{"compound": "bare Cu(111) versus amorphous SiO2 with 4.1 OH per nm²", "system": "initial uptake of HfCl4 after the inhibitor trimethoxy(phenyl)silane (100 Pa; a layer with a one-molecule gap in each cell wherever it stays), precursor at 10 Pa", "method": "transition-state theory on optB88-vdW//r2SCAN+rVV10 (no better than guessing on published processes)", "remark": "r2SCAN+rVV10 missed its lab check on sticking probabilities; first steps on ideal surfaces, not a film's selectivity; one patch of a glass that a learned potential made; the limits are for a further step that takes 1 s or no time; the slab has a lower form; this approach missed its lab check on selectivity", "lower limit of log10 of the uptake-rate ratio Cu(111)/SiO2 at 150 °C": -8.1, "lower limit of log10 of the uptake-rate ratio Cu(111)/SiO2 at 250 °C": -9.6, "lower limit of log10 of the uptake-rate ratio Cu(111)/SiO2 at 350 °C": -10.6, "upper limit of log10 of the uptake rate on Cu(111) over that on SiO2 at 150 °C": 0.0, "upper limit of log10 of the uptake rate on Cu(111) over that on SiO2 at 250 °C": 0.0, "upper limit of log10 of the uptake rate on Cu(111) over that on SiO2 at 350 °C": 0.0}